Calculated properties

Q: What does rev-vdW-DF2 give for an ordered monolayer of the carboxylic acid C8H8O2 (R-COOH → RCOO* + H*, R = benzyl, H* on a surface anion) on bare (-111)-oriented monoclinic HfO2 surface (2.29 molecules per nm², 1 per cell) (remark: not checked against measurements)?
A: The reaction energy per molecule (from the uncoated surface and the gas, negative if favourable) is -3.11 eV and the reaction energy per area (from the uncoated surface and the gas, negative if favourable) is -7.1 eV/nm².

Task: estimate the r²SCAN result for Rh_Ga in GaP (charge +2) (remark: such values missed their lab check, which had only other elements; one k-point can split like atoms by about 0.3 eV).
Answer: initial-state P 2p binding-energy shift from the perfect crystal (mean over 3 atoms 2.3 Å from the defect's centre, the lower in value of 2 sorts there) 1.17 eV, initial-state P 2p binding-energy shift from the perfect crystal (one atom 2.3 Å from the defect's centre, the higher in value of 2 sorts there) 1.24 eV, initial-state Ga 2p binding-energy shift from the perfect crystal (mean over 3 atoms 3.8 Å from the defect's centre) 0.57 eV and initial-state Ga 2p binding-energy shift from the perfect crystal (mean over 9 atoms 3.9 Å from the defect's centre) 0.55 eV

Q: What does rev-vdW-DF2 give for the band of the antisymmetric C-H stretch of CH3 bonded to Al (6 modes per cell) at the reacting site after the step O-SiMe3* + [AlMe2(OiPr)]2 → O-Al2Me3(OiPr)2* + SiMe4 (earlier: SiMe3(NMe2) binds at O-H and loses NMe2 as HNMe2) on SiO2(101) (α-cristobalite, 4.9 single silanols/nm²) (1.6 nm² cell) (remark: the product may have lower forms)?
A: The mean length of the stretching bonds is 1.105 Å.

Q: What does r2SCAN ΔSCF give for a Ga atom (with a share of the trapped electrons; neighbours O at 1.85, 1.89 and 1.92 Å; nearest metal Ga at 2.41 Å; 5.18 Å from the defect) at interstitial H (charge -1; as a hydroxyl; nearest metals Ga at 2.4 Å, Ga at 2.6 Å, Ga at 2.8 Å, Ga at 2.8 Å and Ga at 2.9 Å) in amorphous Ga2O3 (remark: not checked against measurements; a learned potential made the glass; metals trap two of the electrons; without the cell's charged background, about 0.2 eV higher per unit of positive charge)?
A: The core-level Ga 2p binding-energy shift (relative to its element's mean in the defect-free film) is -0.37 eV.

Q: What does r²SCAN give for an Al atom (bonded to 3 O at 1.82 to 1.86 Å and 3 Mo at 2.78 to 3.00 Å; 2.3 Å into the amorphous Al2O3 from the electrode's outer plane) in a stack of amorphous Al2O3 between Mo(110) electrodes (remark: one small model of the interface; the stack has a lower, rebuilt form)?
A: The Bader charge of Al (ground state) is 1.89 e and the gain of electrons on the atom with a core hole (in the bands within about 1 eV of the Fermi level) is 0.06.

Task: estimate the LDA on r2SCAN+rVV10 geometries result for a substrate-free Hf0.5Zr0.5O2 film 6 cation layers thick, cut parallel to the (111) plane of the monoclinic P21/c crystal (Hf and Zr in alternate planes, bare, doped with 1 Ge for Hf per 49 Å² cell, dopants in the second cation layer) (remark: the same calculation in r2SCAN+rVV10 missed its lab check).
Answer: segregation energy from the film's middle (negative if favorable) -0.409 eV per Ge

Task: estimate the r2SCAN on r2SCAN+rVV10 geometries result for reacted BCl3 (split into BCl2F (with F from the slab, with no bond to the surface) and Cl (on Al)) on AlN(10-10), with one F on each top Al and one H on each top N (coverage 1.08 per nm²) (remark: other products may be lower).
Answer: shift of the vacuum level by the adsorbate (relative to the adsorbate-free surface) -0.16 eV

Task: estimate the r2SCAN+rVV10 result for Al diffusion along the coincidence interface of Cu(111) with two sheets of graphene (matched at 12:13 surface cells, rotated by 16.1°, graphene strained by -1.5% and -1.5%) (remark: the same calculation in r2SCAN missed its lab check; an idealized interface).
Answer: segregation energy from its most stable site in bulk Cu (negative if bound) -0.08 eV